DFT results

Ta4C3N (Fmm2) was studied in DFT-PBE, where its density of states at the Fermi level equals 0.618 states/eV per atom. Within DFT-PBEsol, Pt3Cd3Ga2 (Pmm2) (at 16 GPa) is found to have a DOS near EF (about ±0.2 eV) of 0.329 states/eV per atom.